| Crystal | Space group | experimental value | Theory | Remark | Result |
|---|---|---|---|---|---|
| Pt8ZnB2 | C2/m | - | r²SCAN | - | absorption of a small sphere in water (400 to 700 nm) 18 μm²/μm³; absorption of a small sphere in water (700 to 1350 nm) 4.5 μm²/μm³ |
| Li8CdTl3 | Cm | - | r²SCAN | - | interband ε2 (0.5 eV) 59; interband ε2 (0.75 eV) 34; interband ε2 (1 eV) 22; interband ε2 (1.25 eV) 16; interband ε2 (1.5 eV) 13; interband ε2 (2 eV) 8.6 |
| Y4Pd3 | R-3m | - | r²SCAN | - | unscreened plasma energy of free electrons 4.02 eV; least unscreened plasma energy over polarisations 3.90 eV; lowest plasmon 11.28 eV; plasmonic quality −ε1/ε2 at 633 nm 0.42; sunlight absorbed by an opaque piece 41 %; daylight through a 10 nm film 45 % |
| La3RuAu2 | Cmmm | - | r²SCAN | - | absorption of a small sphere in water (400 to 700 nm) 18 μm²/μm³; absorption of a small sphere in water (700 to 1350 nm) 6.4 μm²/μm³ |
| Sc2AuSi3 | Fmmm | - | r²SCAN | - | bulk modulus 113 GPa |
| Ba2InHfO6 | Fm-3m | - | r²SCAN | - | sizes of spin moments (with spin-orbit coupling, O) 0.17 μB; net spin moment (with spin-orbit coupling) 0.99 μB per formula unit |
| TiTaZn2 | P4/mmm | - | r²SCAN | - | mean interband ε2 from 800 to 2500 nm 24 |
| Y3Mg2Pd3 | P63/mcm | - | r²SCAN | - | mean Bader basin volume (Y) 18.8 Å³; mean Bader basin volume (Mg) 7.0 Å³; mean Bader basin volume (Pd) 34.7 Å³ |
| Sc12AgIn3 | P4/mmm | - | r²SCAN | - | mean Bader basin volume (Sc) 16.8 Å³; mean Bader basin volume (Ag) 37.9 Å³; mean Bader basin volume (In) 40.3 Å³ |
| Cs3La2DySe6 | C2/m | - | r²SCAN+rVV10 | 4f levels left out | calculated band gap 2.35 eV |
| Y3In | P63/mmc | - | r²SCAN | - | states at the Fermi level 0.76 per eV per atom |
| Tl2Mg(SeO3)2 | R-3m | - | r²SCAN | - | electron mass (in the ab plane) 1.3 m_e; electron mass (along c) 1.2 m_e |
| LuAlO3 | P63/mmc | LuAlO3 (Pnma): density 8.4 g/cm³ (298 K, Ce-activated) | r²SCAN | - | shear modulus 99.0 GPa; Young's modulus 255 GPa; Poisson ratio 0.29; density 7.35 g/cm³; hydrostatic bulk modulus 199 GPa; universal anisotropy index 0.56 |
| MoPdAu | I4mm | - | r²SCAN | - | states at Fermi level with spin-orbit coupling 0.67 per eV per atom |
| Ni8Ge2Si | C2/m | - | r²SCAN | - | plasma frequency 4.06 eV; rms Fermi velocity 3.28 ×10⁵ m/s; resistivity times mean free path 10.5 ×10⁻¹⁶ Ω m²; lowest plasma frequency 3.56 eV; highest plasma frequency 4.38 eV; resistivity times mean free path along best axis 9.22 ×10⁻¹⁶ Ω m² |
| Sr2Pd4Bi3Sb | P-4m2 | - | r²SCAN+rVV10 | - | field gradient Vzz (Sr) 0.24 ×10²¹ V/m²; field gradient's asymmetry (Sr) 0.95; quadrupole coupling size (Sr) 1.74 MHz; highest NQR line (Sr) 0.268 MHz; field gradient Vzz (Sb) -13.9 ×10²¹ V/m²; field gradient's asymmetry (Sb) 0.00 |
| Au7Sb3 | Immm | - | r²SCAN | - | unscreened plasma energy of free electrons 6.52 eV; least unscreened plasma energy over polarisations 5.89 eV; lowest plasmon 8.99 eV; plasmonic quality −ε1/ε2 at 633 nm 1.2; sunlight absorbed by an opaque piece 19 %; daylight through a 10 nm film 18 % |
| Rb3Dy2HoS6 | C2/m | - | HSE06 | 4f levels left out | calculated least direct gap 3.62 eV |
| Ca2Pt3CuAl4 | P-4m2 | - | r²SCAN | - | formation energy -0.92 eV per atom |
| K3AgHg2F9 | P-3m1 | - | r²SCAN | - | nearest neighbours (Ag–F) 2.19 Å; nearest neighbours (Hg–F) 2.25 Å; nearest neighbours (K–F) 2.98 Å |
| Mg2Pt2Ge | C2/c | - | r²SCAN | - | interband ε2 (0.5 eV) 33; interband ε2 (0.75 eV) 25; interband ε2 (1 eV) 24; interband ε2 (1.25 eV) 21; interband ε2 (1.5 eV) 23; interband ε2 (2 eV) 17 |
| Ag2MgInF7 | Imma | - | r²SCAN | - | shear modulus 24.7 GPa; Young's modulus 66.6 GPa; Poisson ratio 0.35; density 5.26 g/cm³; hydrostatic bulk modulus 72.0 GPa; universal anisotropy index 0.23 |
| Ta4MnFe3 | P4/mmm | - | r²SCAN | - | net magnetic moment 0.36 μB per atom |
| Nb6MnGa | Pm-3 | - | r²SCAN | - | shear modulus 89.8 GPa; Young's modulus 227 GPa; Poisson ratio 0.27; density 8.25 g/cm³; hydrostatic bulk modulus 162 GPa; universal anisotropy index 0.19 |
| Fe(N2H5)2(SO4)2 | P-1 | - | r²SCAN+U+rVV10 | - | gap slope with pressure -16.9 meV/GPa; calculated gap slope with log volume 0.70 eV; calculated least direct gap slope with log volume 0.69 eV; log moment slope with log volume 0.01; hydrostatic bulk modulus 41.4 GPa |
| ErAu2In | Fm-3m | - | r²SCAN | - | electrons per atom (filled shells, In 5p) 2.5; band centre from the Fermi level (filled shells, In 5p) -3.25 eV |
| PdCu3Au3 | R-3 | - | r²SCAN | - | states at the Fermi level per eV per atom of its element (Pd 4d) 0.31; states at the Fermi level per eV per atom of its element (Cu 3d) 0.11; states at the Fermi level per eV per atom of its element (Au 5d) 0.085 |
| NbFe4Ir | F-43m | - | r²SCAN | - | states at the Fermi level per eV per atom of its element (Nb 4d) 1.19; states at the Fermi level per eV per atom of its element (Fe 3d) 0.82; states at the Fermi level per eV per atom of its element (Ir 5d) 0.93 |
| Pt5In | C2/m | - | r²SCAN | - | volume 15.9 Å³ per atom |
| Ba6Te2Se3S | C2/m | - | r²SCAN+rVV10 | - | bulk modulus 38 GPa |
| monoclinic GaAlO3 | - | - | r²SCAN | - | field gradient Vzz (Ga) -3.60 ×10²¹ V/m²; field gradient's asymmetry (Ga) 0.62; quadrupole coupling size (Ga) 14.9 MHz; highest NQR line (Ga) 7.91 MHz; field gradient Vzz (Al) 1.08 ×10²¹ V/m²; field gradient's asymmetry (Al) 0.41 |
| Ra3PbO4 | C2/m | - | r²SCAN | - | volume 22.7 Å³ per atom |